DFT results

When CuAgS2C2O6F6 (R3, no. 146) is calculated with HSE06+D3(BJ), the heat of formation is -1.30 eV atom⁻¹.